DFT results

compound & symmetry & functional & remark & ΔEf [eV atom⁻¹] & observed \\
\hline
clausthalite (lead(II) selenide) & - & DFT (LDA) & doubtful: it includes the strain energy of another functional's geometry & -0.50 & formation enthalpy -98.5 kJ/mol (298.15 K, mean of electrochemical cell and calorimetry values) \\
monoclinic SnPbPCl & P2/m, No. 10 & PET-OMAD-S (machine-learned potential) & - & -0.40 & - \\
TiCuAl3 & P3m1 & DFT-PBEsol & - & -0.13 & - \\
cubic argentous oxide & Pn-3m, No. 224 & DFT-PBE & - & -0.12 & formation enthalpy -0.1056 eV/atom (298 K) \\
monoclinic Fe5Ni3B4 & Pm, No. 6 & SevenNet-l3i5 (machine-learned potential) & - & -0.29 & - \\
monoclinic Hf2ZrTiN4 & C2/m, No. 12 & r²SCAN+D3(BJ) & doubtful: it includes the strain energy of another functional's geometry & -1.97 & - \\
orthorhombic Ba3SrSn4O12 & Pmm2, No. 25 & SevenNet-l3i5 (machine-learned potential) & - & -2.18 & - \\
GeSiCSn & P3m1 & DFT-PBE & - & 0.39 & - \\